DFT results

[PET-OMat-S (machine-learned potential)] tetragonal Ti₃Zn₂Ga (space group #123), biaxially strained by -0.75% in the (001) plane: E_strain = 0.541 meV atom⁻¹, average in-plane normal stress (+ tensile, − compressive) = -0.759 GPa